## Sc3MgRu2 (space group P4/mmm, no. 123)
DFT (r2SCAN) results
direction-averaged CLTE at 300 K (full QHA with r2SCAN): 10.1 ppm/K
percentage of the positive CTE contribution offset by negative-Grüneisen modes at 300 K (r2SCAN): 0.00 %

## LaNdTe3 (space group Pnma, no. 62)
the study of doping limits (r2SCAN+rVV10, against HSE06's band edges) results
p-type pinning energy relative to the VBM: -0.46 eV
n-type doping limit below the conduction band minimum: -1.35 eV
lower of the n-type and p-type doping limits: -1.35 eV